First-principles data

Crystal  Symmetry  System  Functional  Remark  Result
CH3CH(CH3)CH3 adsorbed on Al/Ru-terminated RuAl(110)  -  -  rev-vdW-DF2  -  adsorption-induced change in zero-point energy -0.03 eV; total net Bader charge summed over the adsorbate atoms -0.01 e; Δφ on adsorption at 1.01 nm² per adsorbate -0.41 eV; highest-frequency harmonic mode of the adsorbate 2993 cm⁻¹
fully passivated Ge(100)-2×1 with one OH on each dimer atom along one side of the row and one H on each along the other  -  band of the Ge-O stretch of OH bonded to Ge (2 modes per cell) at the reacting site after the step O-H* + HfCl4 → O-HfCl3* + HCl, lateral cell size 1.3 nm²  rev-vdW-DF2  not checked against measurements; the product may have lower forms  integrated IR absorption intensity per cell, polarised along the surface normal 24 km/mol
H/Si(001)-(2×1) (fully covered apart from the reacting sites)  -  band of the antisymmetric Ge-H stretch of GeH2 bonded to Ge and Si (one mode per cell) at the reacting site after the step Ge2H6(g) → Ge2H5* + H* (at the two atoms of one dimer (bare Si and bare Si)), lateral cell size 2.4 nm²  PBEsol  the product may have lower forms  harmonic frequency ω 2059 cm⁻¹
a-In-Ga-O (cation ratio In:Ga = 1:2)  -  O atom (bonded to 3 In and 1 Ga; 3.24 Å from the defect) at interstitial H (charge -1; as a hydroxyl; nearest metals In at 2.5 Å, In at 2.5 Å, Ga at 2.5 Å, Ga at 2.6 Å and In at 2.6 Å)  r2SCAN  such values missed their lab check; a learned potential made the glass; metals trap two of the electrons, and in HSE06 such forms are almost never as stable as charge +1; the sign means little, as η is near 1  ¹⁷O C_Q 3.67 MHz; quadrupolar asymmetry parameter ηQ 0.96
HfSiO4  I41/amd  Al on Si's site next to B on Si's site, charge -1, spin 1/2, about Cs symmetry, nucleus: O with 1 B at 1.62 Å and 2 Hf at 2.31 to 2.36 Å, with the most spin  PBEsol on HSE06 geometries  -  ¹⁷O isotropic hyperfine coupling constant -23.1 MHz; anisotropic ¹⁷O hyperfine coupling constant b (A∥ = a + 2b) -83.0 MHz; ¹⁷O quadrupole coupling constant -7.04 MHz; net unpaired spin inside the atomic Voronoi polyhedron 0.562 electrons
wurtzite ZnO  #186  complex formed by an oxygen vacancy defect and indium on the zinc site, total magnetization (μB): 1 for q = +2, 0 for q = +1  HSE06  one charge is never the lowest (negative U); the pair isn't bound at some charges; such energies were too low in their lab check  vertical transition energy for radiative electron capture, initial charge state +2 1.06 eV; optical ionization energy (vertical) for hole detrapping from charge +2 1.49 eV
the reaction N2H4* → 2 NH2* on Ir(111) precovered with 1.9 acac per nm²  -  1.61 nm² cell, acac: acetylacetonate  rev-vdW-DF2  this method missed its lab check on clean surfaces' barriers; any barrier to entering the layer is left out  apparent activation barrier, referenced to the gas-phase reactant -1.41 eV
the reaction SiClCH3* → SiCH3* + Cl* on Co/Si-terminated CoSi2(110)  -  -  harmonic transition-state theory on r2SCAN+rVV10//rev-vdW-DF2  the same calculation in rev-vdW-DF2 missed its lab check on barriers  lg(k_fwd/s⁻¹) at 200 °C 10.2; lg(k_fwd/s⁻¹) at 300 °C 10.6; lg(k_fwd/s⁻¹) at 400 °C 10.9; log10 of the reverse reaction rate per site in s⁻¹ at unit coverages and 300 °C 5.0